Calculated properties

Compound  Space group  System  Theory  Result
KGaS2  C2  -  DFT (r2SCAN)  cell volume per atom 30.7 Å3/atom
PtHg5  P-62m  -  BEEF-vdW  cell volume per atom 23.3 Å3/atom
BaSbTe2F  P21/c  -  r2SCAN+D3(BJ)-ATM  heat of formation -1.74 eV per atom
BaTiPb2O6  P4mm  -  optPBE-vdW  cell volume per atom 15.3 Å3/atom
ordered RbTe0.5Se0.5S2  P1  ε_[001] = +1.2%, uniaxial  DFT (r2SCAN)  m_e* 0.80 m₀
Li2ScRuO6  Fm-3m  -  MACE-MPA-0 (machine-learned potential)  heat of formation -1.77 eV per atom
MnO  Cm  at a pressure of 4 GPa  DFT (r2SCAN)  magnetization M 0.00 μB/atom
Hf2FeCu3Al2  P3m1  -  r2SCAN+rVV10  density of electronic states g(E) within roughly 0.2 eV on either side of the Fermi level 0.695 states/eV per atom
Pt5CdSi  P4/mmm  -  LDA+SOC  cell volume per atom 15.4 Å3/atom
B2SbAs  Cm  ordered Cm structure with 56% unlike-atom pairs  DFT (r2SCAN)  calculated VBM–CBM gap 0.81 eV
BaEuAg2Cu2Ge4  C222  ε_[001] = +2%, uniaxial  hybrid DFT (HSE06)  spin polarisation of the electronic states near the Fermi level 1.75 %; largest on-site spin moment 6.946 μ_B
ordered Al0.25Sc0.5In0.25N  P2/m  -  DFT (r2SCAN)  heat of formation -1.34 eV per atom